Calculated properties

clean Si(001)-(2×1) under +1.5% biaxial strain, reaction AsH3(g) → AsH2* + H* (dissociative adsorption) at the two atoms of one dimer (bare Si and bare Si), 2.44 nm² cell / r²SCAN+rVV10 (remark: not checked against measurements) / adsorption energy before reaction (negative if bound): -1.01 eV / reaction energy (from the separated reactants to the product): -2.56 eV
free pair of neutral boron and platinum atoms, lowest electronic state found, relative to the separate atoms / scalar-relativistic MP2 (remark: not checked against measurements; lacks spin-orbit coupling, which matters here) / interaction energy (1.4 Å apart): -2.738 eV / interaction energy (1.5 Å apart): -5.054 eV
amorphous InGaZnO4 generated with a cooling rate of 3 K/ps, H on metal at an O vacancy holding one H (charge +1) / LAK on r²SCAN geometries (remark: such values missed their lab check, which had only other elements; a learned potential made the glass; some sites include a lasting rearrangement of the glass) / size of the quadrupole coupling C_Q of ²H (mean over 21 sites): 0.059 MHz / size of the quadrupole coupling C_Q of ²H (lowest of 21 sites): 0.029 MHz / size of the quadrupole coupling C_Q of ²H (highest of 21 sites): 0.103 MHz / scatter (1σ) of the size of the quadrupole coupling C_Q of ²H (over 21 sites): 0.019 MHz / size of the quadrupole coupling C_Q of ²H (mean over the 5 sites where it's bonded to 1 Ga and 1 Zn): 0.074 MHz / size of the quadrupole coupling C_Q of ²H (mean over the 3 sites where it's bonded to 2 In): 0.058 MHz
monoclinic HfO2 (space group P21/c), interstitial Ru, charge -1, spin 1/2, about C1 symmetry, nucleus: Hf with 7 O at 2.04 to 2.24 Å, 4.48 Å from the atom with the most spin / PBEsol on HSE06 geometries (remark: this charge is never the stable one) / net spin on the atom (in its Voronoi cell): 0.017 electrons
free pair of neutral strontium and iodine atoms, lowest electronic state found, relative to the separate atoms / scalar-relativistic CCSD(T) (remark: not checked against measurements) / interaction energy (0.4 Å apart): 5504.5 eV / interaction energy (0.45 Å apart): 3925.2 eV / interaction energy (0.5 Å apart): 2906.8 eV / interaction energy (0.6 Å apart): 1697.6 eV / interaction energy (0.7 Å apart): 1016.6 eV / interaction energy (0.8 Å apart): 618.0 eV
non-crystalline In–Ga–Zn oxide with [In]:[Ga]:[Zn] = 4:1:1, O atom (bonded to 2 In and 1 Ga; 3.99 Å from the defect) at interstitial H (charge +1; as a hydroxyl; nearest metals In at 2.6 Å, In at 2.6 Å, In at 2.7 Å, In at 3.2 Å and In at 3.5 Å) / r2SCAN (remark: not checked against measurements; a learned potential made the glass; the structure isn't a minimum in HSE06; without the cell's charged background, about 0.2 eV higher per unit of positive charge; with the core hole its sign may differ) / initial-state O 1s binding-energy shift (relative to its element's mean in the defect-free film): 0.18 eV / initial-state O 1s binding-energy shift (relative to the same atom without the defect): -0.24 eV
gaseous BHEt2⁺, doublet, cation of: diethylborane / ωB97X-D3(BJ) / Hirshfeld charge on the B atom: 0.30 e / Hirshfeld charge on the lone H on the central B: 0.00 e / least positive Hirshfeld charge on one ethyl ligand: 0.31 e / most positive Hirshfeld charge on one ethyl ligand: 0.40 e / Hirshfeld spin population on the B atom: 0.19 / Hirshfeld spin population on the lone H on the central B: 0.01
amorphous In-Ga-Zn oxide (In:Ga:Zn = 2:3:1), Ga atom (with a share of the trapped electrons; neighbours O at 1.88, 1.98 and 2.01 Å; nearest metal In at 2.75 Å; 2.5 Å from the defect) at interstitial H (charge -1; as a hydroxyl; nearest metals Ga at 2.5 Å, Ga at 2.7 Å, In at 2.8 Å, In at 3.0 Å and Ga at 3.2 Å) / LAK on r²SCAN geometries (remark: such values missed their lab check; a learned potential made the glass; it may ionize in a larger cell; metals trap two of the electrons, and in HSE06 such forms are almost never as stable as charge +1) / quadrupole coupling C_Q of ⁷¹Ga: 18.6 MHz / field-gradient asymmetry η: 0.75
non-crystalline In–Ga–Zn oxide with [In]:[Ga]:[Zn] = 2:1:1, O atom (bonded to 1 In, 1 Ga and 2 Zn; 2.62 Å from the defect) at an O vacancy (charge +2; the missing O was bonded to 2 In and 2 Ga; nearest metals In at 2.2 Å, In at 2.5 Å, Ga at 2.5 Å, Ga at 2.6 Å and In at 3.0 Å) / HSE06 on r²SCAN geometries (remark: such values missed their lab check; a learned potential made the glass; includes a lasting rearrangement of the glass) / quadrupole coupling C_Q of ¹⁷O: -3.21 MHz
tetragonal Hf2Si (space group I4/mcm), Hf_Si antisite paired with an Si interstitial, lowest such form found / PBEsol + dilute-defect thermodynamics (remark: not checked against measurements) / effective (Arrhenius) formation energy at 300 °C (stoichiometric crystal): 7.19 eV / effective (Arrhenius) formation energy at 300 °C (0.2 at.% excess Hf): 6.04 eV / effective (Arrhenius) formation energy at 300 °C (0.2 at.% excess Si): 8.05 eV
a-Zn2SiO4, reaction Si-O + HF → Si-F + H-O of one molecule with one Si-O bond, at one 1.63 Å bond picked as typical, with the attacked Si bonded to 4 O, and the leaving O to 1 Si and 2 Zn at angles of 122° and 129° to the bond / rev-vdW-DF2 on r²SCAN+rVV10 geometries (remark: the same calculation in r2SCAN+rVV10 missed its lab check on reaction energies; a learned potential made the glass; other bonds change too; the search is unsure in glasses with a metal) / reaction energy (from the free gas and the empty glass, negative if favourable): -0.13 eV
CHCHCCH(ads) → CHCHC(ads) + CH(ads) on Rh(111) / RPBE//rev-vdW-DF2 (remark: not checked against measurements) / reaction energy (each species adsorbed separately): -0.09 eV
antiparallel WSe2/MoSe2 van der Waals bilayer with stacking sequence AbA/BaB (bottom layer first), sites lettered from the bottom, anions in capitals, strained to a common lattice, doped by two symmetric gates, carriers at 300 K, atoms held fixed / LDA (remark: not checked against measurements) / share of the carriers on layer 1 from the bottom with 3×10¹³ holes per cm²: 0.54 / share of the carriers on layer 2 from the bottom with 3×10¹³ holes per cm²: 0.46 / share of the carriers on layer 1 from the bottom with 1×10¹³ holes per cm²: 0.54 / share of the carriers on layer 2 from the bottom with 1×10¹³ holes per cm²: 0.46 / share of the carriers on layer 1 from the bottom with 0.3×10¹³ holes per cm²: 0.54 / share of the carriers on layer 2 from the bottom with 0.3×10¹³ holes per cm²: 0.46
O vacancy in the vicinity of the a-InGaZnO4/a-Al2O3 interface, 2.5 Å into the amorphous InGaZnO4 from interface 2, at a site bonded to 1 Ga + 2 In + 1 Zn / HSE06 (remark: one site in one model; a metastable level; a nearby site is lower; a lower state of another sort isn't counted; not converged with the cell's size; this method missed its lab check) / transition level above valence band of amorphous InGaZnO4 (+1/0): 1.22 eV / transition level below conduction band of amorphous InGaZnO4 (+1/0): 1.40 eV / transition level above valence band of amorphous Al2O3 (+1/0): 1.12 eV / transition level below conduction band of amorphous Al2O3 (+1/0): 4.32 eV
splitting of surface-bound SiClOC(CH3)(CHC(CH3)(O)) into surface-bound acac and SiCl fragments on the CoSi2(111) slab terminated by silicon, acac: acetylacetonate / harmonic transition-state theory on optB88-vdW//rev-vdW-DF2 (remark: the same calculation in rev-vdW-DF2 missed its lab check on barriers) / log10 of the forward rate constant in s⁻¹ (200 °C): 2.6 / log10 of the forward rate constant in s⁻¹ (300 °C): 4.4 / log10 of the forward rate constant in s⁻¹ (400 °C): 5.8 / log10 of the backward rate constant in s⁻¹ (300 °C, per site at unit coverages): 6.7
diamond-cubic Ge (space group Fd-3m), N on Ge's site next to P on Ge's site, at the measured lattice, charge 0, atom: Ge with 1 N at 1.94 Å and 3 Ge at 2.45 to 2.53 Å, 1.9 Å from the defect / HSE06 ΔSCF on r²SCAN geometries (remark: such values missed their lab check; one k-point can split like atoms by about 0.3 eV) / core-level Ge 2p binding-energy shift (relative to the perfect crystal): 0.47 eV
a-SiO2 slab with 4.1 surface OH per nm², reaction O-H* + Mo(NtBu)2(NMe2)2 → O-Mo(NtBu)2(NMe2)* + HNMe2 (Mo(NtBu)2(NMe2)2 = bis(tert-butylimido)bis(dimethylamido)molybdenum), 1.45 nm² cell / ωB97M-V//r²SCAN+rVV10 (remark: not checked against measurements; one patch of a glass that a learned potential made; the slab has a lower form) / reaction energy (from the separated reactants to the adsorbed products): -2.28 eV / reaction energy (from the separated reactants to the separated products): -1.53 eV / desorption energy of the gaseous product: 0.75 eV
Si27C18O45H54 model of porous organosilicate glass (SiCOH) with two methyls for every three silicon atoms, reaction Si-O + H2 → Si-H + H-O of one molecule with one Si-O bond, at one 1.62 Å bond picked as typical, with the attacked Si bonded to 3 O and 1 C, and the leaving O to 2 Si at an angle of 139° to the bond, with the molecule beside it, before it reacts / r²SCAN+rVV10 (remark: the glass is a bond-switching model) / distance from the attacked Si to the leaving O: 1.62 Å / distance from the attacked Si to the molecule's attacking H: 4.25 Å / distance from the molecule's attacking H to the transferred H: 0.75 Å / distance from the leaving O to the transferred H: 3.01 Å
reaction CoCp(CO)2* → Co(cyclo[CCHCHCHCH])(CO)2* + H* on Co/Si-terminated CoSi(100) / optB88-vdW//rev-vdW-DF2 (remark: this method puts whole depositions too far uphill) / reaction energy (each species adsorbed separately): -0.17 eV
Cu2O(100) with 5.6 bridging OH per nm² (a model of copper's native oxide), reaction Si(nPr)(OMe)3 → Si(nPr)(OMe)2* + OMe* (Si(nPr)(OMe)3 = trimethoxy(propyl)silane), 1.43 nm² cell / r²SCAN+rVV10 (remark: this method missed its lab check on barriers; a lower path may exist) / activation barrier (from the adsorbed state): 1.05 eV / transition-state energy (relative to the separated reactants): -0.08 eV
gaseous SnF2I⁺, singlet, cation of: difluoroiodotin / ωB97X-D3(BJ) / zero-point energy: 0.129 eV
asymmetric 38.8° grain boundary (-8 -11 10)/(16 -5 -2) (Σ95) in CsCl-type NiAl / r2SCAN / excess volume per area: 0.33 Å / shortest Al-Al distance: 2.47 Å / shortest Al-Ni distance: 2.26 Å / shortest Ni-Ni distance: 2.34 Å
Sb-doped SiGe (F-43m, 6.25% of Ge sites substituted, 1.5×10²¹ cm⁻³), ordered alloy, periodic array of neutral dopants, at the undoped r2SCAN lattice, no spin-orbit coupling / r2SCAN (remark: not checked against measurements) / number of free electrons per dopant: 1
bare (110) face of molybdenum, reaction BuSH → C4H9S* + H* (by C-H scission; BuSH = butanethiol), 1.12 nm² cell / r²SCAN+rVV10 / Bader charge of the reacting Mo atom at the transition state: 0.21 e / Bader charge of the reacting C atom at the transition state: -0.26 e / Bader charge of the reacting H atom at the transition state: -0.11 e